Calculated properties

C49 TiSi2, (100)-oriented surface, slab thickness = 7.1 Å by r²SCAN (remark: doubtful: it includes the strain energy of another functional's geometry) → E_surf 2.13 J m⁻²
SrAs (P-62m), (10-10)-oriented surface, slab thickness = 21.4 Å by GGA-PBEsol → E_surf 0.88 J m⁻²